Computed values

c-boron phosphide, Ag on the B site (Ag<sub>B</sub>) | DD-RSH-CAM | lowest thermodynamically stable charge state -1 e
cubic MgZn<sub>3</sub>Se<sub>4</sub> (P-43m), Nb on the Mg site (Nb<sub>Mg</sub>), chemically ordered alloy, elemental reservoirs (Δμ<sub>i</sub> = 0 for all species) | DFT-HSE06 (remark: a hybrid suits this metal reservoir poorly; not checked against measurements) | formation energy (E<sub>F</sub> = E<sub>g</sub>/2) 2.33 eV | favored charge state for the Fermi level at the gap center 1 e | ΔE<sub>f</sub>(q = +3) with the Fermi energy at the VBM 0.22 eV | ΔE<sub>f</sub>(q = +2) with the Fermi energy at the VBM 0.38 eV | ΔE<sub>f</sub>(q = +1) with the Fermi energy at the VBM 1.01 eV | ΔE<sub>f</sub>(q = 0) with the Fermi energy at the VBM 3.43 eV
hydroxyl-covered monoclinic HfO<sub>2</sub>(-111) with OH densities of 2.3 nm⁻² (terminal) and 2.3 nm⁻² (bridging), O atom (bonded to C, and to Hf of the surface) of intact adsorbed HCHO, 0.76 nm⁻² coverage | HSE06 ΔSCF on r2SCAN+rVV10 geometries (remark: not checked against measurements; a bond of the surface opens) | O 1s BE shift (reference: O attached to C in HCHO vapor) -3.65 eV
splitting of GeH(SiH<sub>3</sub>)<sub>2</sub>-SiH<sub>3</sub> (model cluster for SiGe) at its Ge–Si bond by the HF<sub>2</sub>⁻ anion together with the NH<sub>4</sub>⁺ cation in aqueous medium, microsolvated by 3 additional H2O, c(preassociated etchant) = 1 mol/L, direct path without an adduct | ωB97M-V/SMD//B3LYP-D4 (remark: this method missed its lab check; the change with temperature is unreliable; ωB97M-V's barriers for Ge and SiGe are far above those from measured etch rates) | Δ‡G at 80 °C (greatest increase from the reactants or any preceding local minimum) 183.8 kJ/mol | lg(k/s⁻¹) per bond from Eyring theory at 80 °C and c(preassociated etchant) = 1 mol/L -14.3
cubic SrTiO3 (Pm-3m) with La on 3.7% of the Sr sites (6.2×10²⁰ cm⁻³), periodic array of neutral dopants, at the undoped r2SCAN lattice, no spin-orbit coupling | LAK on r2SCAN geometries (remark: not checked against measurements; forms that distort the whole host were lower) | zone-folding-corrected Fermi velocity ratio v<sub>F</sub>(doped)/v<sub>F</sub>(undoped band) 0.99 | spectral weight of the unfolded band at the Fermi surface 99 % | contribution of lanthanum orbitals to the band on the Fermi surface (FS) 0.2 % | replaced-atom character of the undoped band at the Fermi surface 0.1 %
gallium nitride, F–Al complex (F<sub>N</sub>–Al<sub>Ga</sub>), charge +1, spin 1/2, about Cs symmetry, nucleus: N with 4 Ga at 1.94 Å, 1.94 Å from the atom with the most spin | DFT-HSE06 (remark: this charge is never the stable one) | isotropic ¹⁴N hfcc 31.9 MHz | ¹⁴N anisotropic hyperfine constant b (A∥ = a + 2b) 3.58 MHz | ¹⁴N nuclear quadrupole coupling constant -0.11 MHz | asymmetry parameter η 0.48 | spin-up minus spin-down electron count in the atom's Voronoi cell 0.078 electrons | s-orbital spin population in the atom's PAW sphere 0.011 electrons
Nb-site Mg in amorphous NbN, mean of the per-site values | PBEsol on r2SCAN geometries (remark: not checked against measurements; a learned potential made the glass; only 2 sites gave a value; sites were chosen for an easy hop of the host's atom) | energy gained on bringing a Nb vacancy from far away to a neighbouring site 0.07 eV | hopping barrier to a neighbouring vacant Nb site 0.81 eV | vacancy-hop activation energy relative to Nb self-diffusion (migration barrier difference minus binding energy) -1.60 eV
uncovered Cu(111) surface, reaction MoOCl4 → MoOCl3* + Cl* (dissociative adsorption), lateral cell area of 0.88 nm² | rev-vdW-DF2//r2SCAN+rVV10 (remark: r2SCAN+rVV10 missed its lab check on barriers; a higher saddle may lie on the way; the saddle covers only a later part of the step; the saddle covers only part of the step) | energy barrier of the reverse step 0.05 eV